DFT results

r2SCAN+U+V run on thallium manganese vanadium chloride Tl₂MnVCl₆ (space group Fm3̄m), element: V finished: mean Hubbard parameter U from r2SCAN linear-response calculations = 5.64 eV, mean linear-response V (metal–ligand, r2SCAN) = 0.61 eV
r2SCAN+U+V run on Cr4NbN5 (space group P-6m2), element: Cr finished: mean Hubbard parameter U from r2SCAN linear-response calculations = 6.16 eV, mean linear-response V (metal–ligand, r2SCAN) = 0.83 eV